Computed values

When Co2MoSi [P4/mmm] is calculated with DFT (r2SCAN), the V_zz at the Co nucleus is -0.55 ×10²¹ V/m², the electric field gradient asymmetry η at the cobalt nucleus is 0.00, the unsigned quadrupole coupling constant (QCC) of Co is 5.60 MHz, the Co NQR frequency ν_NQR (highest line) is 1.20 MHz, the V_zz at the Mo nucleus is 0.24 ×10²¹ V/m² and the electric field gradient asymmetry η at the molybdenum nucleus is 0.00.